Simulation summary

* Rh4NiIn5 [P4/mmm]: r²SCAN+rVV10 formation enthalpy -0.4 eV atom⁻¹
* Mg2La3In [P4/mmm], (110) facet, film thickness 11.0 Å: HISS calculated VBM–CBM gap 0.0 eV